Q: What does PBEsol give for AlN (wurtzite), Lu content 33.3% of cation sites ((0001) film, εxx = εyy = +1%, single SQS cell (Al32Lu16N48), single ferroelectric domain) (remark: not checked against measurements)?
A: The piezoelectric constant e33 is 2.56 C/m², the piezoelectric constant e31 is -0.74 C/m², the piezoelectric constant e15 is -0.24 C/m² and the piezoelectric constant e31,f of a clamped film is -2.38 C/m².

Task: estimate the r2SCAN+rVV10 result for vacancy-compensated Yb-doped Pca2₁ HfO2, Yb on 18.8% of cation sites and vacancies on 4.69% of O sites (σ = 0, Hf26Yb6O61 SQS (one configuration), monodomain, direction 1 = longest axis, direction 3 = +P defined from the fluorite structure) (remark: not checked against measurements; the polar phase is strongly distorted; a more distorted form of the stress-free polar phase is lower).
Answer: piezoelectric constant e33 0.37 C/m², piezoelectric constant e31 1.25 C/m², piezoelectric constant e32 -0.04 C/m², piezoelectric constant e15 0.46 C/m² and piezoelectric constant e24 0.90 C/m²

Q: What does r2SCAN+rVV10 give for magnesium- and hafnium-codoped wurtzite AlN, with 25% and 25% of cation sites occupied, respectively (zero stress, single Al24Mg12Hf12N48 SQS, monodomain state) (remark: not checked against measurements)?
A: The piezoelectric constant e33 is 3.27 C/m², the piezoelectric constant e31 is -0.73 C/m², the piezoelectric constant e15 is -0.25 C/m² and the piezoelectric constant e31,f of a clamped film is -3.42 C/m².

Task: estimate the PBEsol result for the polar Pca2₁ phase of ZrO2 with 3.12 cat.% Ca and 6.25 cat.% Nb (σ = 0, Zr29Nb2CaO64 SQS (one configuration), monodomain, direction 1 = longest axis, direction 3 = +P defined from the fluorite structure) (remark: not checked against measurements).
Answer: piezoelectric constant e33 -1.52 C/m², piezoelectric constant e31 -1.73 C/m², piezoelectric constant e32 -1.82 C/m², piezoelectric constant e15 -0.26 C/m² and piezoelectric constant e24 0.83 C/m²

Task: estimate the HSE06 result for vacancy-compensated Li-doped wurtzite Zn0.67Mg0.33O (Li on 4.17% of cation sites, vacancies on 2.08% of O sites) (zero stress, single Zn30Mg16Li2O47 SQS, monodomain state) (remark: not checked against measurements).
Answer: piezoelectric constant e33 1.35 C/m², piezoelectric constant e31 -0.55 C/m², piezoelectric constant e15 -0.40 C/m² and piezoelectric constant e31,f of a clamped film -1.25 C/m²

Task: estimate the HSE06 result for vacancy-compensated Y-doped Pca2₁ HfO2, Y on 12.5% of cation sites and vacancies on 3.12% of O sites (σ = 0, Hf28Y4O62 SQS (one configuration), monodomain, direction 1 = longest axis, direction 3 = +P defined from the fluorite structure) (remark: not checked against measurements).
Answer: piezoelectric constant e33 -0.58 C/m², piezoelectric constant e31 -0.45 C/m², piezoelectric constant e32 -0.96 C/m², piezoelectric constant e15 0.11 C/m² and piezoelectric constant e24 0.58 C/m²

Task: estimate the r2SCAN+rVV10 result for ZnO (wurtzite), Cd content 25% of cation sites ((0001) film, εxx = εyy = +1%, single SQS cell (Zn36Cd12O48), single ferroelectric domain) (remark: not checked against measurements).
Answer: piezoelectric constant e33 1.61 C/m², piezoelectric constant e31 -0.61 C/m², piezoelectric constant e15 -0.50 C/m² and piezoelectric constant e31,f of a clamped film -1.68 C/m²

Task: estimate the HSE06 result for wurtzite AlN with Sr on 8.33% of the cation sites and Zr on 8.33% of the cation sites (stress-free, one quasi-random Al40Sr4Zr4N48 cell, single domain) (remark: not checked against measurements).
Answer: piezoelectric constant e33 1.49 C/m², piezoelectric constant e31 -0.58 C/m², piezoelectric constant e15 -0.38 C/m² and piezoelectric constant e31,f of a clamped film -1.15 C/m²

Task: estimate the PBEsol result for GaN (wurtzite), Sc content 50% of cation sites ((0001) film, εxx = εyy = +3%, single SQS cell (Ga24Sc24N48), single ferroelectric domain) (remark: not checked against measurements).
Answer: piezoelectric constant e33 4.44 C/m², piezoelectric constant e31 -0.67 C/m², piezoelectric constant e15 -0.07 C/m² and piezoelectric constant e31,f of a clamped film -5.29 C/m²

Task: estimate the r2SCAN+rVV10 result for AlN (wurtzite), Sc content 25% of cation sites ((0001) film, εxx = εyy = -3%, single SQS cell (Al36Sc12N48), single ferroelectric domain) (remark: not checked against measurements).
Answer: piezoelectric constant e33 1.38 C/m², piezoelectric constant e31 -0.80 C/m², piezoelectric constant e15 -0.50 C/m² and piezoelectric constant e31,f of a clamped film -1.37 C/m²

Task: estimate the LDA result for GaN (wurtzite), In content 8.33% of cation sites ((0001) film, εxx = εyy = +2%, single SQS cell (Ga44In4N48), single ferroelectric domain) (remark: not checked against measurements).
Answer: piezoelectric constant e33 1.09 C/m², piezoelectric constant e31 -0.29 C/m², piezoelectric constant e15 -0.23 C/m² and piezoelectric constant e31,f of a clamped film -0.58 C/m²

Q: What does r2SCAN give for polar orthorhombic (Pca21) HfO2 with Si on 6.25% of the cation sites and uncompensated vacancies on 1.56% of the O sites (stress-free, one quasi-random Hf30Si2O63 cell, single domain, axis 1 the long one and 3 along the polarization as counted from fluorite) (remark: not checked against measurements)?
A: The piezoelectric constant e33 is -1.75 C/m², the piezoelectric constant e31 is -2.21 C/m², the piezoelectric constant e32 is -1.28 C/m², the piezoelectric constant e15 is -0.52 C/m² and the piezoelectric constant e24 is 0.76 C/m².

Task: estimate the r2SCAN+rVV10 result for polar orthorhombic (Pca21) Hf0.5Zr0.5O2 ((011)-oriented film, ε = -3% (biaxial), one Hf16Zr16O64 special quasirandom structure, monodomain, x1 along the long cell axis, x3 along P referenced to fluorite) (remark: not checked against measurements).
Answer: piezoelectric constant e33 -1.84 C/m², piezoelectric constant e31 -0.80 C/m², piezoelectric constant e32 -1.44 C/m², piezoelectric constant e15 0.05 C/m² and piezoelectric constant e24 0.98 C/m²

Q: What does r2SCAN+rVV10 give for Hf0.5Zr0.5O2 in the polar orthorhombic Pca2_1 structure with La replacing 3.12% and Gd replacing 3.12% of the cations, charge-balanced by vacancies on 1.56% of the O sites (σ = 0, Hf15Zr15LaGdO63 SQS (one configuration), monodomain, direction 1 = longest axis, direction 3 = +P defined from the fluorite structure) (remark: not checked against measurements)?
A: The piezoelectric constant e33 is -1.61 C/m², the piezoelectric constant e31 is -1.44 C/m², the piezoelectric constant e32 is -1.77 C/m², the piezoelectric constant e15 is -0.21 C/m² and the piezoelectric constant e24 is 0.64 C/m².

Q: What does r2SCAN+rVV10 give for vacancy-compensated Mg-doped Pca2₁ HfO2, Mg on 3.12% of cation sites and vacancies on 1.56% of O sites ((111)-oriented film, ε = +1% (biaxial), one Hf31MgO63 special quasirandom structure, monodomain, x1 along the long cell axis, x3 along P referenced to fluorite) (remark: not checked against measurements)?
A: The piezoelectric constant e33 is -1.21 C/m², the piezoelectric constant e31 is -1.77 C/m², the piezoelectric constant e32 is -1.44 C/m², the piezoelectric constant e15 is -0.29 C/m² and the piezoelectric constant e24 is 0.60 C/m².

Q: What does r2SCAN+rVV10 give for polar orthorhombic (Pca21) ZrO2 (stress-free, single domain, axis 1 the long one and 3 along the polarization as counted from fluorite) (remark: not checked against measurements)?
A: The piezoelectric constant e33 is -1.66 C/m², the piezoelectric constant e31 is -1.67 C/m², the piezoelectric constant e32 is -1.91 C/m², the piezoelectric constant e15 is -0.26 C/m² and the piezoelectric constant e24 is 0.73 C/m².

Q: What does r2SCAN give for Mg/O co-substituted wurtzite Al0.67Sc0.33N (4.17% of cation sites Mg, 4.17% of anion sites O) (zero stress, single Al30Sc16Mg2N46O2 SQS, monodomain state) (remark: not checked against measurements)?
A: The piezoelectric constant e33 is 2.73 C/m², the piezoelectric constant e31 is -0.77 C/m², the piezoelectric constant e15 is -0.22 C/m² and the piezoelectric constant e31,f of a clamped film is -2.65 C/m².

Q: What does r2SCAN+rVV10 give for polar orthorhombic (Pca21) ZrO2 with Ba on 3.12% of the cation sites and compensating vacancies on 1.56% of the O sites ((111) film at -2% biaxial strain, one quasi-random Zr31BaO63 cell, single domain, axis 1 the long one and 3 along the polarization as counted from fluorite) (remark: not checked against measurements)?
A: The piezoelectric constant e33 is -2.35 C/m², the piezoelectric constant e31 is -1.34 C/m², the piezoelectric constant e32 is -2.33 C/m², the piezoelectric constant e15 is -0.17 C/m² and the piezoelectric constant e24 is 0.67 C/m².

Task: estimate the r2SCAN+rVV10 result for magnesium- and tantalum-codoped wurtzite AlN, with 16.7% and 8.33% of cation sites occupied, respectively (zero stress, single Al36Mg8Ta4N48 SQS, monodomain state) (remark: not checked against measurements).
Answer: piezoelectric constant e33 1.81 C/m², piezoelectric constant e31 -0.57 C/m², piezoelectric constant e15 -0.28 C/m² and piezoelectric constant e31,f of a clamped film -1.29 C/m²

Q: What does r2SCAN give for AlN (wurtzite), Sb content 33.3% of cation sites (zero stress, single Al32Sb16N48 SQS, monodomain state) (remark: not checked against measurements; the gap is narrow, which makes responses unsure; functionals disagree widely)?
A: The piezoelectric constant e33 is 0.69 C/m².

Task: estimate the r2SCAN+rVV10 result for ZrO2 (Pca2₁) doped with Ti at 6.25% of the cation sublattice ((001)-oriented film, ε = 0% (biaxial), one Zr30Ti2O64 special quasirandom structure, monodomain, x1 along the long cell axis, x3 along P referenced to fluorite) (remark: not checked against measurements).
Answer: piezoelectric constant e33 -2.17 C/m², piezoelectric constant e31 -2.88 C/m², piezoelectric constant e32 -2.58 C/m², piezoelectric constant e15 -0.48 C/m² and piezoelectric constant e24 0.65 C/m²

Task: estimate the LDA result for polar orthorhombic (Pca21) ZrO2 with Bi on 18.8% of the cation sites and compensating vacancies on 4.69% of the O sites (stress-free, one quasi-random Zr26Bi6O61 cell, single domain, axis 1 the long one and 3 along the polarization as counted from fluorite) (remark: not checked against measurements; a more distorted form of the stress-free polar phase is lower).
Answer: piezoelectric constant e33 -1.24 C/m², piezoelectric constant e31 -1.35 C/m², piezoelectric constant e32 -1.69 C/m², piezoelectric constant e15 -0.32 C/m² and piezoelectric constant e24 0.62 C/m²

Q: What does PBEsol give for HfO2 (Pca2₁) doped with Sn at 6.25% of the cation sublattice ((001)-oriented film, ε = +2% (biaxial), one Hf30Sn2O64 special quasirandom structure, monodomain, x1 along the long cell axis, x3 along P referenced to fluorite) (remark: not checked against measurements)?
A: The piezoelectric constant e33 is -2.27 C/m², the piezoelectric constant e31 is -3.54 C/m², the piezoelectric constant e32 is -2.01 C/m², the piezoelectric constant e15 is -0.65 C/m² and the piezoelectric constant e24 is 0.41 C/m².

Q: What does r2SCAN give for AlN (wurtzite), Y content 8.33% of cation sites ((0001) film, εxx = εyy = 0%, single SQS cell (Al44Y4N48), single ferroelectric domain) (remark: not checked against measurements)?
A: The piezoelectric constant e33 is 1.66 C/m², the piezoelectric constant e31 is -0.64 C/m², the piezoelectric constant e15 is -0.33 C/m² and the piezoelectric constant e31,f of a clamped film is -1.21 C/m².